Simulation summary

formula & space group & functional & result \\
\hline
AcCu3Li4F12 & Im-3, cubic & r²SCAN+U & Vzz at the Li nucleus 0.09 ×10²¹ V/m²; EFG asymmetry (Li) 0.00; abs(CQ) for Li 0.085 MHz; highest zero-field quadrupole resonance frequency of the Li nuclei 0.042 MHz; Vzz at the Cu nucleus -7.74 ×10²¹ V/m²; EFG asymmetry (Cu) 0.28 \\
Ni4CaAsP2 & P4/mmm, tetragonal & r2SCAN & Vzz at the P nucleus 6.22 ×10²¹ V/m²; EFG asymmetry (P) 0.00 \\
GaLa2Ge & P21/m, monoclinic & r2SCAN & Vzz at the Ga nucleus -6.13 ×10²¹ V/m²; EFG asymmetry (Ga) 0.87; abs(CQ) for Ga 25.3 MHz; highest zero-field quadrupole resonance frequency of the Ga nuclei 14.2 MHz; Vzz at the Ge nucleus -5.70 ×10²¹ V/m²; EFG asymmetry (Ge) 0.67 \\
LiCuZrSeS2 & Cmcm & r2SCAN & Vzz at the Se nucleus 3.32 ×10²¹ V/m²; EFG asymmetry (Se) 0.08; Vzz at the S nucleus 3.81 ×10²¹ V/m²; EFG asymmetry (S) 0.34; abs(CQ) for S 6.39 MHz; highest zero-field quadrupole resonance frequency of the S nuclei 3.26 MHz \\